Simulation summary

LiCdPTe4 in I-4 | optB88-vdW | volume per atom 34.0 Å³ per atom